Computed values

Within DFT-LDA, tetragonal HfZrPdZn (space group No. 99) is found to have a density of states within about 0.2 eV of the Fermi level of 0.876 states/eV per atom and a mean Fermi velocity of 2.947 10⁵ m/s. Within HSE12, cubic Ti<sub>5</sub>Pt<sub>3</sub> (space group No. 229) (in the unit cell of Ti<sub>5</sub>Rh<sub>3</sub>) is found to have a density of states within about 0.2 eV of the Fermi level of 0.492 states/eV per atom. Within LDA (VWN)+SOC, tetragonal Pt<sub>2</sub>CdAl (space group No. 123) (in the unit cell of Pt<sub>2</sub>CdZn) is found to have a density of states within about 0.2 eV of the Fermi level of 0.365 states/eV per atom and a mean Fermi velocity of 6.162 10⁵ m/s. Within MS0, Fe7NiN2 (space group I4/mmm) is found to have a density of states within about 0.2 eV of the Fermi level of 0.461 states/eV per atom, a spin polarisation near the Fermi level of -48.84 % and a largest spin moment on one atom of 3.139 μB. Within DFT-LDA, orthorhombic W<sub>3</sub>Ru (space group No. 71) is found to have a density of states within about 0.2 eV of the Fermi level of 0.842 states/eV per atom and a mean Fermi velocity of 4.235 10⁵ m/s. rhombohedral Ca<sub>2</sub>Co<sub>3</sub>Au (space group No. 166) (+2% biaxial strain in (10-10), no Poisson relaxation) was studied in r2SCAN+rVV10, where its density of states within about 0.2 eV of the Fermi level equals 0.579 states/eV per atom, its spin polarisation near the Fermi level equals -55.56 % and its largest spin moment on one atom equals 1.732 μB. B2 AuMg (space group Pm-3m) was studied in r2SCAN+SOC, where its density of states within about 0.2 eV of the Fermi level equals 0.273 states/eV per atom and its mean Fermi velocity equals 13.50 10⁵ m/s. tetragonal LaNiIn<sub>3</sub> (space group No. 119) was studied in AM05, where its density of states within about 0.2 eV of the Fermi level equals 0.641 states/eV per atom. tetragonal Ti<sub>3</sub>Fe<sub>2</sub>Zn (space group No. 123) (at 5 GPa) was studied in HSEsol, where its density of states within about 0.2 eV of the Fermi level equals 0.159 states/eV per atom. Within AM05, trigonal Nb<sub>2</sub>C (space group No. 164) ((10-10) in-plane biaxial strain of +1.6%) is found to have a density of states within about 0.2 eV of the Fermi level of 0.428 states/eV per atom, a mean Fermi velocity of 4.036 10⁵ m/s, an energy relative to the unstrained cell of 5.161 meV/atom and a mean in-plane stress, positive in tension of 5.013 GPa. CaLuGaSi (space group Amm2) (on the lattice of CaLaGaSi) was studied in DFT (PBEsol), where its density of states within about 0.2 eV of the Fermi level equals 0.697 states/eV per atom, its Drude plasma energy (mean over directions) equals 3.162 eV and its resistivity times mean free path, ρλ (mean over directions) equals 17.92 10⁻¹⁶ Ω m². Within DFT (PBEsol), tetragonal Ag<sub>2</sub>Al (space group No. 139) is found to have a density of states within about 0.2 eV of the Fermi level of 0.231 states/eV per atom and a mean Fermi velocity of 11.55 10⁵ m/s. tetragonal Ag<sub>2</sub>Au (space group No. 139) ((001) in-plane biaxial strain of +1%) was studied in DFT (PBEsol), where its density of states within about 0.2 eV of the Fermi level equals 0.281 states/eV per atom, its mean Fermi velocity equals 11.67 10⁵ m/s, its energy relative to the unstrained cell equals 0.921 meV/atom and its mean in-plane stress, positive in tension equals 0.720 GPa. Within AM05, orthorhombic Hf<sub>2</sub>Mo (space group No. 63) is found to have a density of states within about 0.2 eV of the Fermi level of 1.135 states/eV per atom. Within DFT (PBEsol), Pt2CuZn (space group P4/mmm) is found to have a density of states within about 0.2 eV of the Fermi level of 0.489 states/eV per atom, a mean Fermi velocity of 5.492 10⁵ m/s, a shear modulus (Hill average) of 68.16 GPa, a Young's modulus (Hill average) of 184.8 GPa, an elastic constant C11 of 294.5 GPa and an elastic constant C12 of 174.7 GPa. Within AM05, tetragonal YScPt (space group No. 129) is found to have a density of states within about 0.2 eV of the Fermi level of 1.642 states/eV per atom. orthorhombic OsPt<sub>5</sub> (space group No. 65) was studied in HSE06 hybrid DFT, where its density of states within about 0.2 eV of the Fermi level equals 0.985 states/eV per atom. Within AM05, hexagonal CdYZn<sub>4</sub> (space group No. 191) (in the unit cell of MgYZn<sub>4</sub>) is found to have a density of states within about 0.2 eV of the Fermi level of 0.442 states/eV per atom. trigonal SrLaIr (space group No. 156) was studied in SOGGA, where its density of states within about 0.2 eV of the Fermi level equals 0.458 states/eV per atom, its Drude plasma energy (mean over directions) equals 2.356 eV, its Drude plasma energy (in the basal plane) equals 2.356 eV, its resistivity times mean free path, ρλ (mean over directions) equals 37.21 10⁻¹⁶ Ω m², its resistivity times mean free path, ρλ (in the basal plane) equals 38.16 10⁻¹⁶ Ω m² and its resistivity times mean free path, ρλ (along c) equals 35.44 10⁻¹⁶ Ω m². AgF (space group I4/mmm) was studied in v2-sregTM, where its density of states within about 0.2 eV of the Fermi level equals 0.292 states/eV per atom and its mean Fermi velocity equals 2.259 10⁵ m/s. orthorhombic RuIr<sub>5</sub> (space group No. 65) was studied in MS1, where its density of states within about 0.2 eV of the Fermi level equals 0.831 states/eV per atom. Within HISS+SOC, ScYInGa (space group P4mm) (on the lattice of LaYInGa) is found to have a density of states within about 0.2 eV of the Fermi level of 0.533 states/eV per atom and a mean Fermi velocity of 5.546 10⁵ m/s. TiCoSi (space group P4/nmm) was studied in DFT (PBEsol), where its density of states within about 0.2 eV of the Fermi level equals 0.824 states/eV per atom, its shear modulus (Hill average) equals 96.81 GPa, its Young's modulus (Hill average) equals 247.1 GPa, its elastic constant C11 equals 273.0 GPa, its elastic constant C12 equals 158.1 GPa and its elastic constant C13 equals 109.3 GPa. VGe (space group P213) was studied in optB88-vdW, where its density of states within about 0.2 eV of the Fermi level equals 0.594 states/eV per atom. Sr2Ag3Al (space group Cm) was studied in DFT-LDA, where its density of states within about 0.2 eV of the Fermi level equals 0.604 states/eV per atom, its Drude plasma energy (mean over directions) equals 3.373 eV and its resistivity times mean free path, ρλ (mean over directions) equals 20.35 10⁻¹⁶ Ω m². Within r2SCAN+rVV10, tetragonal Ti<sub>4</sub>MoAl (space group No. 123) (in the unit cell of V<sub>4</sub>MoAl) is found to have a density of states within about 0.2 eV of the Fermi level of 1.046 states/eV per atom. Within HSE06 hybrid DFT, trigonal Ga<sub>3</sub>NAs<sub>2</sub> (space group No. 156) ((10-10) in-plane biaxial strain of -1.2%) is found to have a density of states within about 0.2 eV of the Fermi level of 0.050 states/eV per atom, an energy relative to the unstrained cell of 2.249 meV/atom and a mean in-plane stress, positive in tension of -1.542 GPa. Within OFR2, rhombohedral In<sub>3</sub>S (space group No. 166) (in the unit cell of In<sub>3</sub>Se) is found to have a density of states within about 0.2 eV of the Fermi level of 0.364 states/eV per atom and a mean Fermi velocity of 8.062 10⁵ m/s. Within r2SCAN+SOC, tetragonal Pt<sub>5</sub>GaP (space group No. 123) (-4.5% strain applied along the [110] axis) is found to have a density of states within about 0.2 eV of the Fermi level of 0.200 states/eV per atom, an energy relative to the unstrained cell of 36.06 meV/atom and a uniaxial stress, positive in tension of -18.31 GPa. Within GW (G₀W₀@PBEsol), L10 FePt (space group No. 123) is found to have a density of states within about 0.2 eV of the Fermi level of 0.702 states/eV per atom and a spin polarisation near the Fermi level of -53.13 %. trigonal RbNaHgF<sub>6</sub> (space group No. 149) was studied in DFT (PBEsol), where its density of states within about 0.2 eV of the Fermi level equals 1.222 states/eV per atom. cubic MgSc<sub>2</sub>Ag (space group No. 225) (in the unit cell of MgY<sub>2</sub>Ag) was studied in DFT (PBEsol), where its density of states within about 0.2 eV of the Fermi level equals 1.268 states/eV per atom, its mean Fermi velocity equals 2.659 10⁵ m/s, its Drude plasma energy (mean over directions) equals 3.808 eV and its resistivity times mean free path, ρλ (mean over directions) equals 11.99 10⁻¹⁶ Ω m².